{"compound": "ScOI", "space_group": "Pmmn, no. 59", "method": "HSE06+D3", "calculated energy band gap [eV]": 3.2}
{"compound": "TcVOF5", "space_group": "P2/c, no. 13", "system": "element: Tc", "method": "PBEsol+U+V", "mean Hubbard parameter U from linear-response calculations [eV]": 5.14, "metal–ligand Hubbard ⟨V⟩ (LR) [eV]": 1.46, "PBEsol+U+V d-orbital weight at the VBM [%]": 29}
{"compound": "MoMn2Cl7", "space_group": "P1, no. 1", "method": "r2SCAN+rVV10", "calculated minimum direct energy gap [eV]": 2.50}
{"compound": "VNiGe", "space_group": "Pnma", "method": "PBE", "average volume per atom [Å3/atom]": 13}